Simulation summary

* Ba24MnSn7O40 (space group I-4): DFT-r2SCAN (remark: the magnetic order is undecided) magnetization M 0.0 μB/atom
* CsSb2Se4 (space group P-1): r²SCAN+rVV10 magnetization M 0.0 μB/atom
* Be₈GeSi₈Sb₁₅ (space group C2): HSEsol magnetization M 0.0 μB/atom
* Y₁₆FeSe₁₅S₁₆ (space group P1): DFT-r2SCAN (remark: the magnetic order is undecided) magnetization M 0.1 μB/atom
* ThOSe (space group P4/nmm): optB86b-vdW magnetization M 0.0 μB/atom
* Ni₈Zn (space group Immm): r²SCAN+rVV10 magnetization M 0.6 μB/atom
* W₂TeS₃ (space group Imm2): r²SCAN+rVV10 magnetization M 0.0 μB/atom
* La24ThTi11O60 (space group Pm): DFT-r2SCAN magnetization M 0.0 μB/atom